r²SCAN+rVV10 run on Si(111) (Fd-3m) on an YOF(0001) (R-3m) substrate, lattice match 3 finished: shortest interfacial contact distance = 1.78 Å
DFT-r2SCAN run on hexagonal MnPtAl (P6_3/mmc, no. 194) finished: E_form = -0.83 eV atom⁻¹